Task: estimate the SevenNet-l3i5 (machine-learned potential) result for the (11$\bar{2}$0) surface plane of Co-Cu compound CoCu (#187) (6.1 Å film).
Answer: surface formation energy 1.93 J/m2

Q: What does PBE give for the Ba-Ca-Li-Zn compound BaCaLi$_2$Zn$_2$ (#38)?
A: The mass per unit volume is 3.512 g/cm³, the mean nearest-neighbour distance is 3.026 Å, the lattice constant a is 9.547 Å, the lattice parameter b is 6.075 Å, the c lattice constant is 10.50 Å and the average bond length from Li to its 12 closest atoms is 3.261 Å.

Q: What does PBE+D3(BJ) give for a 2D form of Al$_2$TeSe (#160) (1 layer)?
A: The mean nearest-neighbour distance is 2.551 Å, the thickness d from the bottommost to the topmost atom is 5.019 Å and the lattice constant a is 3.903 Å.

Task: estimate the PBEsol result for monoclinic Cr$_3$Se$_4$ (#12).
Answer: net magnetization 1.43 μ_B/atom

Task: estimate the PET-OMat-S (machine-learned potential) result for the (111) surface plane of cerium trialuminide (#221) (5.0 Å film).
Answer: surface formation energy 0.93 J/m2

Q: What does PBEsol give for the (11$\bar{2}$0) surface plane of lithium gallium disulfide (#156) (11.4 Å film)?
A: The CBM depth below vacuum is 4.28 eV.

Q: What does SevenNet-l3i5 (machine-learned potential) give for CoB (Cmcm)?
A: The heat of formation is -0.41 eV/atom.

Task: estimate the HSE06 result for a (110) film of AlP (about 10 Å thick).
Answer: calculated E$_g$ 1.66 eV

Task: estimate the PBE+D3(BJ) result for a sheet of BiSbSeTe2 (C2/m) (2 layers).
Answer: valence band maximum below the vacuum level 4.92 eV

Task: estimate the PBEsol result for the (100) surface plane of Ga$_5$NP$_3$As (#44) (3.8 Å film).
Answer: CBM depth below vacuum 4.44 eV

Task: estimate the rev-vdW-DF2 result for Hf$_2$SiGeTe$_8$ (#8).
Answer: excess enthalpy over a mechanical mixture of Cmc21 HfGeTe$_4$ and Cmc21 HfSiTe$_4$ 0.998 meV per atom

Q: What does PBEsol+D3 give for a substitutional Cu impurity at the Cd site in Mg$_3$CdS$_4$ (magnesium cadmium sulfide) (#160) (under -1.5% of biaxial strain in the (111) plane, 1 in 4) (remark: doubtful: it includes the strain energy of another functional's geometry)?
A: The ΔE$_{sub}$ is 2.03 eV.

Q: What does r2SCAN give for ruthenia (#136)?
A: The DOS near E$_F$ (about ±0.4 eV) is 0.565 states/eV per atom.

Q: What does PBEsol give for the (100) surface plane of Ca$_4$Bi$_2$O (calcium bismuth oxide) (#139) (4.7 Å film)?
A: The valence band maximum below the vacuum level is 3.29 eV.

Task: estimate the PBEsol result for Cs$_3$Sn$_2$PbBr$_9$ (cesium tin lead bromide) (#164).
Answer: volume per atom 38.9 Å³ per atom

Q: What does PET-OMat-S (machine-learned potential) give for Ti5Te2Se2 (C2/m)?
A: The bulk modulus B is 67 GPa.

Q: What does r2SCAN give for a 2D form of HfSnSe$_2$Te$_2$ (#6) (2 layers) (remark: doubtful)?
A: The vacuum work function is 5.57 eV.

Task: estimate the TPSS result for YCo$_3$NiB (yttrium cobalt nickel boride) (#191) (remark: doubtful).
Answer: net magnetization 0.35 μ_B/atom
As measured, it has a saturation moment per atom of 0.283 μB.

Q: What does LDA give for TiTaSi$_4$ (titanium tantalum silicide) (#51)?
A: The calculated E$_g$ is 0.00 eV.

Q: What does PET-OMat-S (machine-learned potential) give for the (100) surface plane of RuNiGe$_2$ (ruthenium nickel germanide) (#4) (9.5 Å film)?
A: The surface formation energy is 1.34 J/m2.

Q: What does PBEsol give for a substitutional vanadium impurity at the Te site in Na$_2$Cu$_2$TeO$_6$ (#12) (1 in 4)?
A: The lattice constant a is 5.763 Å, the lattice parameter b is 8.553 Å, the c lattice constant is 5.977 Å, the average distance from the dopant site to its 6 nearest neighbors is 1.906 Å and the volumetric strain based on volume per atom is -1.860 %.

Task: estimate the r2SCAN result for a 2D form of orthorhombic diantimony triselenide (2 layers).
Answer: calculated E$_g$ 0.98 eV
In the lab, bulk Sb2Se3 (orthorhombic, Pnma) shows a band gap of 1.2 eV (0 K, approximate).

Q: What does PBEsol give for a substitutional Si impurity at the P site (site 2 of 4) in Ca$_2$SnP$_2$Cl$_2$ (#6) (12.5% Si) (remark: doubtful)?
A: The total spin magnetic moment of the cell is 0.336 Bohr magnetons and the maximum local spin moment is 0.066 Bohr magnetons.

Q: What does r2SCAN give for MoSiC$_2$ (#186) (remark: doubtful: the average over energy may be far from the value at the Fermi level itself, and can even change the other way)?
A: The DOS near E$_F$ (about ±0.4 eV) is 0.419 states/eV per atom.

Q: What does SCAN give for the (0001) surface plane of β-trisilicon tetranitride (#176) (4.4 Å film)?
A: The valence band maximum below the vacuum level is 6.07 eV.

Task: estimate the PBE+D3 result for the (100) surface plane of Al$_2$BP$_3$ (#119) (7.2 Å film).
Answer: CBM depth below vacuum 4.99 eV

Q: What does PBE give for the (001) surface plane of rutile tungsten(IV) oxide (#136) (9.3 Å film)?
A: The vacuum work function is 3.27 eV.
As measured, WO2 (P21/c) has a work function of 4.95 eV.

Q: What does PBE give for Pd$_2$AsPBr$_2$ (#4)?
A: The volume per atom is 22.9 Å³ per atom.

Q: What does r2SCAN give for neutral Ti on the Zr site in ZrTiN$_2$ (zirconium titanium nitride) (#166) (32-atom cell)?
A: The DOS near E$_F$ (about ±0.4 eV) is 0.381 states/eV per atom.

Task: estimate the PBEsol result for PbSi5Ge6 (P3m1).
Answer: DOS near E$_F$ (about ±0.4 eV) 0.113 states/eV per atom

Task: estimate the WC result for a neutral Cu vacancy in SrLuCuS3 (Cmcm) (36-atom cell, from the pure elements) (remark: doubtful: it includes the strain energy of another functional's geometry).
Answer: E$_f$ 1.11 eV

Q: What does LDA give for the (0001) surface plane of quartz (silicon(IV) oxide) (#154) (7.3 Å film)?
A: The CBM depth below vacuum is 4.61 eV.
Experiment gives SiO2 (phase not stated) an electron affinity of 0.9 eV.